DFT results

Crystal, Space group, System, Functional, Remark, Result
polar orthorhombic (Pca21) HfO2 with In on 6.25% of the cation sites and Ta on 6.25% of the cation sites, -, "stress-free, one quasi-random Hf28In2Ta2O64 cell", r2SCAN+rVV10, -, mean static permittivity (at fixed strain) 21.3; static permittivity along the long axis a (at fixed strain) 19.0; static permittivity along b (at fixed strain) 23.2; static permittivity along the polar axis c (at fixed strain) 21.7
Langmuir–Hinshelwood step acac(a) + CH₃OH(a) → Hacac(a) + CH₃O(a) over Ru(10-15), -, "Hacac: acetylacetone (enol), acac: acetylacetonate", harmonic transition-state theory on optB88-vdW//rev-vdW-DF2, the same calculation in rev-vdW-DF2 missed its lab check on barriers; a lower minimum lies just before the saddle, "log10 of the forward rate constant in s⁻¹ (200 °C, per site at unit coverages) 9.9; log10 of the forward rate constant in s⁻¹ (300 °C, per site at unit coverages) 10.3; log10 of the forward rate constant in s⁻¹ (400 °C, per site at unit coverages) 10.5"
Ni₂Ga, P6₃/mmc, r2SCAN structure, HSE06 + Boltzmann transport with a constant mean free path, the same calculation in r2SCAN missed its lab check; the lattice has imaginary phonons at 295 K in one or more functionals; so anisotropic that a polycrystal's value can lie far from the mean, apparent carrier density from the size of the mean Hall coefficient at 295 K 20.8 ×10²² cm⁻³; Hall mobility at 295 K per nm of mean free path 0.254 cm²/(V s)
non-crystalline ZrO₂, -, "one Ne atom, at one cell's bottleneck, centred 1.49 Å from the nearest atom of the undisturbed glass, closest contact Ne to O 2.19 Å", r2SCAN+rVV10, a learned potential made the glass; bonds of the glass change, length of the hop over the barrier 1.0 Å; largest net move of an atom of the glass in the hop over the barrier 1.1 Å; barrier of that single hop from its shallower side (at coarser settings) 0.08 eV; barrier of that single hop from its deeper side (at coarser settings) 0.30 eV
PtAl₂, Fm-3m, "fluorite-type structure, in tension along [111], other stresses relaxed", r2SCAN, past the first instability in r2SCAN, volume change (at 32.5% tensile strain) 10.3 %; volume change (at 35% tensile strain) 11.9 %; volume change (at 37.5% tensile strain) 13.5 %
amorphous InGaZnO4 of low density (5.53 g/cm³), -, "In atom (with a share of the trapped electrons; neighbours O at 2.10, 2.17, 2.23 and 2.36 Å; nearest metal In at 2.80 Å; 4.63 Å from the defect) at interstitial H (charge -1; as a hydroxyl; nearest metals Ga at 2.4 Å, In at 2.6 Å, In at 2.8 Å, Ga at 2.8 Å and In at 2.8 Å)", LAK ΔSCF on r2SCAN geometries, "not checked against measurements; a learned potential made the glass; the structure isn't a minimum in HSE06; metals trap two of the electrons, and in HSE06 such forms are almost never as stable as charge +1; includes a lasting rearrangement of the glass; without the cell's charged background, about 0.2 eV higher per unit of positive charge", core-level In 3d binding-energy shift (relative to its element's mean in the defect-free film) -0.26 eV
gas-phase dissociative ionization e⁻ + Zr(OMe)4(NH3) → Zr(OMe)3(NH3) + OCH3⁺ (rearranged) + 2 e⁻, -, -, r2SCAN-D4//ωB97X-D3(BJ), not checked against measurements, thermochemical threshold energy at 0 K 12.03 eV
OH-terminated α-cristobalite SiO₂(101) bearing 4.9 single Si–OH groups per square nanometer, -, "N atom (in C6H16MoN3; bonded to H and Mo; accepting an H bond from O) of the adsorbed product of the step O-Mo(NtBu)2(NMe2)* → O-Mo(NtBu)(NMe2)(NH)* + Me2C=CH2 (earlier: Mo(NtBu)2(NMe2)2 binds at O-H and loses NMe2 as HNMe2), coverage 0.61 per nm²", HSE06 ΔSCF on r2SCAN+rVV10 geometries, "its lab check passed, but had no case like this; the product may have lower forms", "core-level N 1s binding energy (from the vacuum level of the adsorbate-free surface, calibrated to one measured line) 402.96 eV"